First-principles data

monoclinic CdNiCl4 (C2/m), +2.4% axial strain along [010] at fixed cross-section | DFT-LDA | maximum spin magnetic moment on a single atom: 1.380 Bohr magnetons | E_strain: 3.130 meV atom⁻¹ | σ_uniaxial (tensile > 0): 2.010 GPa
tetragonal Sr2ZrTiO6 (I4/m), under an applied pressure of 4 GPa | r²SCANh | calculated E_g (direct): 3.984 eV
diopside (calcium magnesium metasilicate) (C2/c) | PBE0@PBE | calculated band gap E_g: 7.8 eV
SiGe (Cm) | DFT-LDA | calculated band gap E_g: 0.4 eV; vs expt.: Si0.5Ge0.5 (alloy, amorphous): optical gap 1.45 eV (film, hydrogenated a-Si,Ge:H, about 50 at.% Ge, glow discharge, Tauc plot)
rhombohedral BiAlO3 (R3m), biaxial ε_∥ = +1%, (0001) plane | DFT (PBEsol) | mean atomic volume: 11 Å3/atom
monoclinic Hf2TiTaO8 (P2), same cell size and shape as Hf2TiVO8 | DFT (PBEsol) | mean distance to the closest neighbouring atom: 1.953 Å | mean distance between the tantalum site and the 6 closest atoms: 1.970 Å
AgAlPt2F12 (P-1) | DFT (PBEsol) | mean atomic volume: 13 Å3/atom
tetragonal Hg6STe5 (P-4m2) | PET-MAD-S 1.6 (machine-learned potential) | B_0: 41 GPa
rhombohedral KLiTa2O6 (R3), +2% strain applied along the [0001] axis | HSE06@PBE | calculated band gap E_g: 4.7 eV
Ge2SbGaTe5 (P3m1) | rev-vdW-DF2 | mean atomic volume: 28 Å3/atom
hexagonal potassium phosphide (P63/mmc) | MS2 | calculated band gap E_g: 0.5 eV
PdNiAgIn2 (P3m1), +1.5% biaxial strain in the (0001) plane | DFT (PBEsol) | mean atomic volume: 18 Å3/atom
Hg5Se2Te3 (R3m) | DFT (PBEsol) | mean atomic volume: 32 Å3/atom
triclinic Ge2HfSiN4O2 (P1), +2% axial strain along [010] at fixed cross-section | DFT (PBE) | electron effective mass m*: 0.44 m_e
cubic Zr3Ag (Pm-3m), biaxial ε_∥ = -0.5%, (001) plane | r2SCAN meta-GGA | DOS near E_F (about ±0.2 eV): 1.326 states/eV per atom | Fermi velocity averaged over the Fermi surface: 2.702 10⁵ m/s | E_strain: 0.408 meV atom⁻¹ | average in-plane stress (tensile positive): -0.571 GPa
trigonal Cd2ZnSeTe2 (P3m1) | revPBE+D3(BJ) | formation enthalpy: -0.3 eV atom⁻¹